{"compound": "RhBiS2", "space_group": "R-3m", "system": "neutral Rh antisite on the Bi site, supercell size: 28 atoms", "method": "r2SCAN meta-GGA", "DOS within ~0.4 eV of E_F [states/eV per atom]": 0.203}
{"compound": "Si5C", "space_group": "Cm", "method": "r2SCAN-L", "DOS within ~0.4 eV of E_F [states/eV per atom]": 0.045}
{"compound": "Hf3Zr4CN6", "space_group": "P1", "system": "neutral N vacancy (site 1 of 6), 28-atom cell", "method": "HSE12s+SOC", "DOS within ~0.4 eV of E_F [states/eV per atom]": 0.269}
{"compound": "orthorhombic WP2", "system": "C substituting for P (5-fold site), 12.5% C doping", "method": "HSE06 hybrid DFT", "DOS within ~0.4 eV of E_F [states/eV per atom]": 0.185}
{"compound": "PdCu2In", "space_group": "P4/mmm", "system": "neutral missing In atom, supercell size: 32 atoms", "method": "r2SCAN meta-GGA", "DOS within ~0.4 eV of E_F [states/eV per atom]": 0.321}
{"compound": "IrCu2Al3", "space_group": "P4/mmm", "method": "BLYP", "DOS within ~0.4 eV of E_F [states/eV per atom]": 0.316}
{"compound": "L12 Pt3In", "space_group": "Pm-3m", "system": "Mg substituting for In, 1 in 8", "method": "DFT (PBEsol)", "DOS within ~0.4 eV of E_F [states/eV per atom]": 0.704}
{"compound": "PdAu6Sn", "space_group": "P-6m2", "method": "HSE12s", "DOS within ~0.4 eV of E_F [states/eV per atom]": 0.251}
{"compound": "tetragonal FeSi2", "system": "Be substituting for Fe, 1/8 substitution", "method": "r2SCAN meta-GGA", "DOS within ~0.4 eV of E_F [states/eV per atom]": 0.372}
{"compound": "Mo2SnSe6", "space_group": "Cm", "system": "neutral interstitial Mo, supercell size: 27 atoms", "method": "BEEF-vdW", "remark": "doubtful: the average over energy may be far from the value at the Fermi level itself, and can even change the other way", "DOS within ~0.4 eV of E_F [states/eV per atom]": 0.226}
{"compound": "CV2", "space_group": "P-3m1", "method": "HSE12+SOC", "DOS within ~0.4 eV of E_F [states/eV per atom]": 0.200}
{"compound": "HfZrTiNi4As2P2", "space_group": "Pm", "method": "DFT-LDA", "remark": "doubtful: the average over energy may be far from the value at the Fermi level itself, and can even change the other way", "DOS within ~0.4 eV of E_F [states/eV per atom]": 0.396}